Calculated properties

| compound | case | method | remark | result |
|---|---|---|---|---|
| perovskite (SrTiO3)_8 containing 6 substitutional Hf at Ti positions | SG P21, 1 SQS cell, unstressed | r²SCAN+rVV10 | not checked against measurements | mean strontium–ligand distance 2.711 angstrom; shortest Sr–X bond (X = any bonded atom) 2.485 angstrom; ECN of Sr 9.1; maximum Sr displacement from the ideal position 0.16 angstrom; mean hafnium–ligand distance 2.069 angstrom; shortest Hf–X bond (X = any bonded atom) 2.053 angstrom |
| perovskite (SrZrO3)_8 containing 4 substitutional Ba at Sr positions | one quasi-random cell, stress-free, space group Pmm2 | r²SCAN+rVV10 | not checked against measurements | mean strontium–ligand distance 2.770 angstrom; shortest Sr–X bond (X = any bonded atom) 2.566 angstrom; ECN of Sr 9; maximum Sr displacement from the ideal position 0.11 angstrom; mean barium–ligand distance 2.883 angstrom; shortest Ba–X bond (X = any bonded atom) 2.691 angstrom |
| SrZrO3 in its perovskite form | (111) film, -2% epitaxial strain, P21/c structure | r²SCAN+rVV10 | not checked against measurements | mean strontium–ligand distance 2.631 angstrom; shortest Sr–X bond (X = any bonded atom) 2.470 angstrom; ECN of Sr 7.6; maximum Sr displacement from the ideal position 0.21 angstrom; mean zirconium–ligand distance 2.085 angstrom; shortest Zr–X bond (X = any bonded atom) 2.077 angstrom |
| (110) superlattice composed of the perovskites SrTiO3 and LaAlO3 | 3 and 1 cation planes in turn, stress-free, space group Pmma | r²SCAN+rVV10 | not checked against measurements | mean strontium–ligand distance 2.727 angstrom; shortest Sr–X bond (X = any bonded atom) 2.579 angstrom; ECN of Sr 11.5; maximum Sr displacement from the ideal position 0.05 angstrom; mean lanthanum–ligand distance 2.671 angstrom; shortest La–X bond (X = any bonded atom) 2.489 angstrom |